Calculated properties

DFT (PBEsol) run on Ru₂CoNiAl₄ (space group P4mm), at the lattice parameters of Ru₂PtNiAl₄ finished: elastic stiffness constant C33 = 289.5 GPa, elastic stiffness constant C44 = 102.2 GPa, ν_H = 0.253, longitudinal wave velocity of the polycrystalline aggregate = 6.381 km s⁻¹, shear sound speed (polycrystalline) = 3.670 km s⁻¹, Debye temperature from elastic wave velocities = 514.8 K
DFT (PBEsol) run on MgSnB4 (space group P6/mmm) finished: elastic stiffness constant C33 = 99.24 GPa, elastic stiffness constant C44 = 33.22 GPa, ν_H = 0.263, longitudinal wave velocity of the polycrystalline aggregate = 6.639 km s⁻¹, shear sound speed (polycrystalline) = 3.768 km s⁻¹, Debye temperature from elastic wave velocities = 565.0 K